A surface O atom (bonded to H and 2 Hf; 0.1 Å above the adsorbate-free surface's top heavy atom) beside reacted EtSH (split into C2H5S (on Hf) and H (on O)) on bare monoclinic-phase HfO2 (001) substrate (adsorbate coverage of 0.95 per nm²) was studied in PBEsol ΔSCF on r²SCAN+rVV10 geometries (remark: its lab check passed, but had no case like this; the surface is metastable, as it has a lower form; other products may be lower), where its O 1s binding energy (referenced to the vacuum level of the adsorbate-free surface, calibrated to one measured line) equals 537.71 eV and its O 1s BE shift from the substrate signal equals 1.53 eV.
A surface O atom (bonded to Si, and to Si of the adsorbate; 0.4 Å below the adsorbate-free surface's top heavy atom) beside the adsorbed product of the step O-Si(SiCl3)Cl2* + H2O → O-Si(SiCl3)Cl(OH)* + HCl (earlier: Si2Cl6 binds at O-H and loses Cl as HCl; SiCl3 = trichlorosilyl) on amorphous SiO2 with 4.1 OH per nm² (coverage 0.69 per nm²) was studied in HSE06 ΔSCF on r²SCAN+rVV10 geometries (remark: its lab check passed, but had no case like this; one small patch, and a learned potential made the glass; the surface is metastable, as it has a lower form; the product may have lower forms), where its O 1s binding energy (referenced to the vacuum level of the adsorbate-free surface, calibrated to one measured line) equals 538.00 eV and its O 1s BE shift from the substrate signal equals -0.17 eV.
Within HSE06 ΔSCF on r²SCAN+rVV10 geometries, an O atom (in C2H6AlO3; bonded to C and O; accepting an H bond from O) of the adsorbed product of the step O-AlMe2* + O3 → O-AlMe(OOOMe)* (earlier: AlMe3 monomer binds at O-H and loses Me as CH4) on hydroxylated α-Al2O3(0001), with 15.3 bridging OH per nm² (coverage 0.73 per nm²) (remark: its lab check passed, but had no case like this; the product may have lower forms; less sure, as electrons probably drifted into a level that the hole pulls down) is found to have an O 1s binding energy (referenced to the vacuum level of the adsorbate-free surface, calibrated to one measured line) of 537.67 eV and an O 1s BE shift from the substrate signal of 3.51 eV.
A surface O atom (bonded to 2 H and In; donating an H bond to Cl, donating an H bond to O; 0.3 Å above the adsorbate-free surface's top heavy atom) beside intact adsorbed ZrCl4 on non-crystalline InGaZnO4 carrying 6.9 OH per nm² of surface (adsorbate coverage of 0.86 per nm²) was studied in HSE06 ΔSCF on r²SCAN+rVV10 geometries (remark: its lab check passed, but had no case like this; one small patch, and a learned potential made the glass; the surface is metastable, as it has a lower form; a bond of the surface opens), where its O 1s binding energy (referenced to the vacuum level of the adsorbate-free surface, calibrated to one measured line) equals 537.81 eV and its O 1s BE shift from the substrate signal equals 3.27 eV.